Calculated properties

GGA-PBEsol predicts that a neutral N vacancy (next to 1 In and 5 Sc) in Sc4InN5 (I4/m) (30-atom cell, from the pure elements) has an energy of formation of 3.01 eV.
GGA-PBEsol predicts that a neutral V_{In} center in RuIn2 (Fddd) (24-atom cell, In-rich) has an energy of formation of 1.55 eV.